DFT results

Ga–P bond oxidation in Ga(OH)2(H2O)-PH2 (GaP cluster model) by aqueous H2O2 (no further explicit waters, etchant at 1 mol/L, multistep oxidation) was studied in ωB97M-V/SMD//B3LYP-D4 (remark: this method missed its lab check; includes the metal's uptake of water; the metal may hold too few waters), where its Gibbs energy of the reactant complex relative to the separated reactants (25 °C) equals 7.7 kJ/mol, its Gibbs energy of the first transition state relative to the separated reactants (Ga-O forms, Ga-O breaks and H transfer, 25 °C) equals 63.4 kJ/mol, its Gibbs energy of the first intermediate relative to the separated reactants (with the bond whole and a new group other than water on the metal, 25 °C) equals 10.0 kJ/mol, its Gibbs energy of the second transition state relative to the separated reactants (3 H transfers, 25 °C) equals 91.2 kJ/mol, its Gibbs energy of the second intermediate relative to the separated reactants (with the bond whole and a new group other than water on the metal, 25 °C) equals 27.0 kJ/mol and its Gibbs energy of the product complex relative to the separated reactants (25 °C) equals -346.2 kJ/mol.

Within r²SCAN-D4/SMD//B3LYP-D4, Si–Ge oxidation by ClO⁻(aq) in SiGe modeled as the SiH(GeH3)(OH)-GeH3 cluster (3 further explicit waters, etchant at 1 mol/L, one-step oxidation) (remark: this method missed its lab check) is found to have a Gibbs energy of the reactant complex relative to the separated reactants (25 °C) of 12.4 kJ/mol, a Gibbs energy of the transition state relative to the separated reactants (Si-O forms, Ge-O forms, Si-Ge breaks and O-Cl breaks, 25 °C) of 38.7 kJ/mol and a Gibbs energy of the product complex relative to the separated reactants (25 °C) of -410.2 kJ/mol.

the aqueous cleavage of the Si-F bond of Si(OH)3-F by water (1 further explicit water, in pure water, associative path) was studied in ωB97M-V/SMD//B3LYP-D4 (remark: this method missed its lab check), where its Gibbs energy of the reactant complex relative to the separated reactants (25 °C) equals 9.9 kJ/mol, its Gibbs energy of the intermediate relative to the separated reactants (adduct, 25 °C) equals 35.4 kJ/mol, its Gibbs energy of the second transition state relative to the separated reactants (Si-F breaks and 2 H transfers, 25 °C) equals 95.4 kJ/mol and its Gibbs energy of the product complex relative to the separated reactants (25 °C) equals 38.5 kJ/mol.

the aqueous cleavage of the Si-H bond of SiH2(CH3)-H (a cluster model of hydrogen-rich SiC or SiCO) by water (3 further explicit waters, in pure water, direct path with no adduct) was studied in LC-ωPBE-D3(BJ)/SMD//B3LYP-D4 (remark: this method missed its lab check), where its Gibbs energy of the reactant complex relative to the separated reactants (25 °C) equals 17.4 kJ/mol, its Gibbs energy of the transition state relative to the separated reactants (Si-O forms, Si-H breaks and 4 H transfers, 25 °C) equals 135.6 kJ/mol and its Gibbs energy of the product complex relative to the separated reactants (25 °C) equals -45.9 kJ/mol.

the aqueous oxidation of the Si-Ge bond of Si(GeH3)(SiH3)(OH)-GeH3 (a cluster model of SiGe) by H2O2 (3 further explicit waters, etchant at 1 mol/L, multistep oxidation) was studied in ωB97M-V/C-PCM//B3LYP-D4 (remark: this method missed its lab check), where its Gibbs energy of the reactant complex relative to the separated reactants (25 °C) equals 27.8 kJ/mol, its Gibbs energy of the intermediate relative to the separated reactants (adduct, 25 °C) equals 82.5 kJ/mol, its Gibbs energy of the second transition state relative to the separated reactants (Ge-O forms, Si-Ge breaks, O-O breaks and 4 H transfers, 25 °C) equals 97.5 kJ/mol and its Gibbs energy of the product complex relative to the separated reactants (25 °C) equals -427.4 kJ/mol.

Within r²SCAN-D4/SMD//B3LYP-D4, the reaction of H3PO4 with Ge(OH)3–OSiH3 (model compound for oxidized SiGe) that cleaves the Ge–O linkage in aqueous solution (1 further explicit water, etchant at 1 mol/L, associative path) (remark: this method missed its lab check) is found to have a Gibbs energy of the reactant complex relative to the separated reactants (25 °C) of 11.3 kJ/mol, a Gibbs energy of the first transition state relative to the separated reactants (Ge-O forms, 25 °C) of 16.1 kJ/mol, a Gibbs energy of the first intermediate relative to the separated reactants (adduct, 25 °C) of 4.4 kJ/mol, a Gibbs energy of the second transition state relative to the separated reactants (H transfer, 25 °C) of 27.0 kJ/mol, a Gibbs energy of the second intermediate relative to the separated reactants (adduct, 25 °C) of 27.1 kJ/mol and a Gibbs energy of the third transition state relative to the separated reactants (Ge-O breaks, 25 °C) of 34.8 kJ/mol.

Within ωB97M-V/C-PCM//B3LYP-D4, the aqueous cleavage of the Si-O bond of Si(OH)2-O in the ring Si(OH)2O(SiH2O) (a cluster model of strained SiO2) by OH⁻ with N(CH3)4⁺ (3 further explicit waters, etchant at 1 mol/L, its parts already together, associative path) (remark: this method missed its lab check) is found to have a Gibbs energy of the reactant complex relative to the separated reactants (25 °C) of -42.6 kJ/mol, a Gibbs energy of the first transition state relative to the separated reactants (Si-O forms and 2 H transfers, 25 °C) of -2.1 kJ/mol, a Gibbs energy of the intermediate relative to the separated reactants (adduct, 25 °C) of -70.8 kJ/mol, a Gibbs energy of the second transition state relative to the separated reactants (Si-O breaks, 25 °C) of -61.1 kJ/mol and a Gibbs energy of the product complex relative to the separated reactants (25 °C) of -137.3 kJ/mol.

Within ωB97M-V/SMD//B3LYP-D4, the aqueous oxidation of the Si-Sb bond of Si(OH)3-SbH2 (a cluster model of antimony-doped silicon) by H2O2 (3 further explicit waters, etchant at 1 mol/L, multistep oxidation) (remark: this method missed its lab check) is found to have a Gibbs energy of the reactant complex relative to the separated reactants (25 °C) of 16.6 kJ/mol, a Gibbs energy of the intermediate relative to the separated reactants (adduct, 25 °C) of 74.6 kJ/mol, a Gibbs energy of the second transition state relative to the separated reactants (Sb-O forms, Si-Sb breaks, O-O breaks and H transfer, 25 °C) of 102.0 kJ/mol and a Gibbs energy of the product complex relative to the separated reactants (25 °C) of -422.7 kJ/mol.